First-principles data

| Compound | Space group | Case | Functional | Result |
|---|---|---|---|---|
| NiPd3Au2Sn8 | Pm | - | PET-OMat-S (machine-learned potential) | enthalpy of formation -0.33 eV per atom |
| TiMoReS6 | P3m1 | under 4 GPa pressure | HISS | total magnetic moment per atom 0.06 μ_B/atom |
| Sc4Ni3In | R-3m | - | PBEsol | elastic stiffness c33 173.3 GPa; elastic stiffness c44 37.78 GPa; Poisson's ratio (Voigt–Reuss–Hill average) 0.338; polycrystalline longitudinal elastic wave velocity v_l 5.189 km s⁻¹; transverse acoustic velocity v_T in polycrystalline form 2.567 km s⁻¹; θ_D^el 334.8 K |
| powellite (CaMoO4) | - | +2.25% shear, axes [110] and [001] | HSE06 | average nearest-neighbor distance 1.876 Å; smallest first-neighbour distance of molybdenum 1.763 Å; largest Mo–ligand distance in the first coordination shell 1.767 Å |